Simulation summary

Crystal	Symmetry	Method	Remark	Magnetic moment [μ_B/atom]
Li2NiCoO4	No. 12	r²SCAN+U	-	0.00
RbAs	No. 19	HSEsol	-	0.00
CsRbZrF6	No. 216	r2SCAN meta-GGA	-	0.00
Fe6Rh2N	No. 65	r2SCAN meta-GGA	-	2.25
Tb2PtAl6Si4	No. 166	DFT (PBE)	4f moments left out	0.00
Mn3Al4Si2	I4/mmm	r2SCAN meta-GGA	the magnetic order is undecided	0.26
Ba2YGaTe5	No. 36	DFT (PBE)	-	0.00
Sc2AlSi2	No. 71	r2SCAN meta-GGA	-	0.00
K2NiHgH6	No. 225	r²SCAN+rVV10	-	0.00
MnCoZnGe	No. 119	r2SCAN meta-GGA	-	0.00
IrOs2O6	No. 136	r2SCAN meta-GGA	the magnetic order is undecided	0.00
K2Ca8O9	R-3m	r2SCAN meta-GGA	-	0.00